Computed values

With PBEsol, we obtain for Co4GaInY4 [C2] an energy relative to the composition-weighted average of Y2Co2Ga and Y2Co2In in their C2/c forms of 4.146 meV per atom, a VRH Poisson's ratio of 0.326, a polycrystalline longitudinal sound velocity of 4.639 km s⁻¹, an isotropic aggregate V_S of 2.359 km s⁻¹ and a Debye temperature from elastic constants of 298.1 K.